Formula	Space group	Case	Method	Remark	Result
w-AlN	-	complex formed by a Mg-on-Al substitution and a Si-on-Al substitution (Mg(Al)–Si(Al)), in its lowest form at each charge	HSE	not checked against measurements	relaxation volume ΔV_rel of the 0 charge state 1.0 Å³; slope of the defect formation energy versus biaxial strain in the (001) plane (tensile positive) for charge state 0 -34 meV/%; dE_f/dε for uniaxial stress ∥ [100] (ε > 0 in tension, q = 0, min. over orientations) -22 meV/%; strain sensitivity of the defect formation energy under [100] uniaxial tensile stress, signed maximum over orientations (q = 0) -7 meV/%
C-type Y2O3	-	interstitial Cl atom (Cl(i)), in the lowest form on its migration path	GGA-PBEsol	a rival form or path lies close; not checked against measurements	relaxation volume for q = -1, E_F at the VBM 17.4 Å³; relaxation volume for q = -1, E_F at the CBM 13.3 Å³
NiSi2	No. 225	off-center substitutional O at the Ni site	r²SCAN	the real crystal may never be dilute in its defects	defect relaxation volume (192-site supercell) 4.4 Å³; shortest defect–Si distance 1.66 Å; displacement of the O defect atom from its site center 1.32 Å; Bader charge of the O defect atom -1.72 e
IrAl	No. 221	Co-on-Ir substitution (Co(Ir))	r²SCAN	-	defect relaxation volume (216-site supercell) -3.2 Å³; shortest defect–Al distance 2.53 Å; Bader charge of the Co defect atom -0.97 e; μ_Co of the defect atom (local, > 0 if aligned with the cell moment) 1.42 μB
ferroelectric orthorhombic HfO2	-	interstitial Mg atom (Mg(i)), in the lowest form on its migration path	HSE	not checked against measurements	relaxation volume for q = +2, E_F at the VBM 16.3 Å³; relaxation volume for q = +2, E_F at the CBM 19.1 Å³
Al3Sc	Pm-3m	F trapped at a vacancy of Sc, F next to 3 Al	r²SCAN	rough, from a coarse k-mesh	V_rel 1.4 Å³
4H-SiC	-	Au-on-Si substitution (Au(Si)), in its lowest form at each charge	HSE	not checked against measurements	relaxation volume for q = +1, E_F at the VBM 8.0 Å³; relaxation volume for q = +1, E_F at the CBM 8.4 Å³; dE_f/dε_∥ ((001) biaxial strain, tension positive, charge state +1, E_F = E_VBM) -208 meV/%; minimum ∂E_form/∂ε over orientations, uniaxial tension along [100] with lateral relaxation, charge state +1, Fermi level at E_v -128 meV/%; maximum strain derivative of the defect formation energy over orientations, uniaxial tension along [100], charge state +1, Fermi level at the VBM -59 meV/%
wurtzite ZnO	-	complex formed by an O vacancy and an O vacancy (V(O)–V(O)), in its lowest form at each charge	DD-r2SCAN	not checked against measurements	relaxation volume for q = +2, E_F at the VBM 5.7 Å³; relaxation volume for q = +2, E_F at the CBM 10.6 Å³; dE_f/dε_∥ ((001) biaxial strain, tension positive, charge state +2, E_F = E_VBM) -107 meV/%; minimum ∂E_form/∂ε over orientations, uniaxial tension along [100] with lateral relaxation, charge state +2, Fermi level at E_v -44 meV/%; maximum strain derivative of the defect formation energy over orientations, uniaxial tension along [100], charge state +2, Fermi level at the VBM -8 meV/%
alpha-Al2O3	R-3c	N on O's site next to a vacancy of Al, in its lowest form at each charge	r²SCAN	not checked against measurements	relaxation volume for q = -3, E_F at the VBM 8.6 Å³; relaxation volume for q = -3, E_F at the CBM -15.3 Å³
diamond cubic Si	No. 227	interstitial Mg atom (Mg(i)), in the lowest form on its migration path	r²SCAN	this method missed its lab check	relaxation volume for q = +2, E_F at the VBM 14.1 Å³; relaxation volume for q = +2, E_F at the CBM 8.4 Å³
beta-Ga2O3	-	complex formed by a Ga vacancy and an interstitial H atom (V(Ga)–H(i)), in its lowest form at each charge	DD-r2SCAN	not checked against measurements	relaxation volume for q = -1, E_F at the VBM -2.9 Å³; relaxation volume for q = -1, E_F at the CBM -10.1 Å³
rutile SnO2	No. 136	interstitial F atom (F(i)), in the lowest form on its migration path	GGA-PBEsol	not checked against measurements	relaxation volume for q = -1, E_F at the VBM 1.9 Å³; relaxation volume for q = -1, E_F at the CBM -6.7 Å³
BN	F-43m	Cu on B's site, in its lowest form at each charge	DD-r2SCAN	not checked against measurements	relaxation volume for q = -2, E_F at the VBM 10.2 Å³; relaxation volume for q = -2, E_F at the CBM 9.0 Å³; dE_f/dε_∥ ((001) biaxial strain, tension positive, charge state -2, E_F = E_VBM) -410 meV/%; dE_f/dε (uniaxial stress ∥ [110], tensile ε > 0, q = -2, E_F = E_VBM) -207 meV/%
monoclinic ZrO2	P21/c	Cr on Zr's site, in its lowest form at each charge	r²SCAN	not checked against measurements	relaxation volume ΔV_rel of the 0 charge state -3.6 Å³
Nb	Im-3m	vacancy of Nb	RPBE	the same calculation in PBEsol missed its lab check	V_rel -8.1 Å³; dE_f/dε for biaxial strain in the (110) plane, tension positive 43 meV/%; strain coefficient of the formation energy for uniaxial stress along [100], tension positive 25 meV/%
C	No. 227	substitutional Y dopant (Y(C)), in its lowest form at each charge	r²SCAN	-	relaxation volume ΔV_rel of the 0 charge state 17.4 Å³; lowest (most negative or least positive) strain derivative of the formation energy among defect orientations, (001) biaxial tension, q = 0 -893 meV/%; max. slope of formation energy vs. (001) biaxial tensile strain across orientational variants of the defect, charge 0 -864 meV/%; dE_f/dε for uniaxial stress ∥ [110] (ε > 0 in tension, q = 0, min. over orientations) -593 meV/%; strain sensitivity of the defect formation energy under [110] uniaxial tensile stress, signed maximum over orientations (q = 0) -289 meV/%